ordered Cd0.5Zn0.5SnO3 (space group R3)
functional: LDA+U
calculated widest gap near the Fermi level: 1.339 eV
calculated gap between filled and empty levels: 1.339 eV

HAl5O8 (space group P63mc), Si substituting for Al (site 1 of 3), 1 in 10
functional: HSE06 hybrid DFT
calculated widest gap near the Fermi level: 3.773 eV
calculated gap between filled and empty levels: 1.226 eV
net spin moment of the cell: 1 μB
largest spin moment on one atom: 0.158 μB

SnSi5C6 (space group P3m1), neutral hydrogen interstitial defect, calculated in a cell of 36 atoms
functional: DFT (PBE)
calculated widest gap near the Fermi level: 1.167 eV
calculated gap between filled and empty levels: 0.000 eV

InAl6P7 (space group Cm), neutral vacancy on the phosphorus sublattice (site 5 of 7), calculated in a cell of 42 atoms
functional: DFT (PBEsol)
remark: doubtful: the moment doesn't fit the electron count, so bands are partly filled on this k-mesh
calculated widest gap near the Fermi level: 0.284 eV
calculated gap between filled and empty levels: 0.000 eV